1. Al9FeMg3Si5 [P31m]: LDA electronic density of states near the Fermi level (within about 0.4 eV) 0.257 states/eV per atom
2. Ga2Cu6TiTa3 [Cm]: HSE06 electronic density of states near the Fermi level (within about 0.4 eV) 0.636 states/eV per atom, E_mix (ref. Ti2Cu3Ga and Ta2Cu3Ga, both Cmmm) 36.18 meV atom⁻¹
3. MnPt [P4/mmm]: HSEsol electronic density of states near the Fermi level (within about 0.4 eV) 0.284 states/eV per atom, highest spin moment of any atom 4.240 Bohr magnetons; vs lab value: ordered moment = 4.3 μB (for Mn, atomically ordered)
4. Al6Ag2Ni3Co [I4mm]: GGA-PBEsol electronic density of states near the Fermi level (within about 0.4 eV) 0.426 states/eV per atom, Voigt–Reuss–Hill shear modulus 57.92 GPa, Young's modulus E in the Hill approximation 153.4 GPa, highest Γ-point phonon frequency of the simulation cell 356.3 1/cm, E_mix (ref. Co2AgAl3 and Ni2AgAl3, both P4/mmm) 6.465 meV atom⁻¹, Voigt-Reuss-Hill Poisson ratio ν_VRH 0.324
5. SrLa3Rh8 [R3m], neutral Rh vacancy (site 4 of 4), 36-atom cell: r2SCAN+SOC electronic density of states near the Fermi level (within about 0.4 eV) 0.714 states/eV per atom
6. dititanium carbide [I4_1/amd]: LDA electronic density of states near the Fermi level (within about 0.4 eV) 0.538 states/eV per atom
7. SnCo2Mn [Fm-3m], gallium on the tin site (Ga_Sn), substituted fraction x = 1/8: GGA-PBEsol electronic density of states near the Fermi level (within about 0.4 eV) 0.480 states/eV per atom, near-EF spin polarization 49.15 %, net spin magnetisation per cell 39.2 Bohr magnetons, highest spin moment of any atom 3.190 Bohr magnetons
8. Nb2ZrSnS8 [P2/m]: optB88-vdW electronic density of states near the Fermi level (within about 0.4 eV) 0.443 states/eV per atom
9. Ti11PdIr4 [C2], middle pair: HSEsol electronic density of states near the Fermi level (within about 0.4 eV) 0.770 states/eV per atom
10. TaS2 [R-3m], Sc substituting for Ta, 25% Sc: optB88-vdW electronic density of states near the Fermi level (within about 0.4 eV) 0.329 states/eV per atom
11. Sc5Si3 [P6_3/mcm], tungsten on the scandium site (W_Sc) (15-fold site), substituted fraction x = 1/30: HSE06 electronic density of states near the Fermi level (within about 0.4 eV) 0.430 states/eV per atom
12. ordered Zr1.5Ti0.5MoN3 [P-1], neutral vacant nitrogen site (Va_N) (next to 2 Mo, 1 Ti and 3 Zr), 36-atom host supercell: HSE06 electronic density of states near the Fermi level (within about 0.4 eV) 0.280 states/eV per atom
13. AlZnV3TiC2 [Cm]: r²SCAN electronic density of states near the Fermi level (within about 0.4 eV) 0.508 states/eV per atom, E_mix (ref. V4ZnAlC2 and Ti4ZnAlC2, both P-6m2) -4.347 meV atom⁻¹
14. Rh7Sc3P4 [C2/m], neutral vacant phosphorus site (Va_P) (5-fold site), 28-atom host supercell: r²SCAN electronic density of states near the Fermi level (within about 0.4 eV) 0.464 states/eV per atom
15. beta-LiPb [Pm-3m], neutral Pb-on-Li antisite, 32-atom cell: r²SCAN electronic density of states near the Fermi level (within about 0.4 eV) 0.322 states/eV per atom
16. NiMnBaP2 [I-4m2]: LDA electronic density of states near the Fermi level (within about 0.4 eV) 0.604 states/eV per atom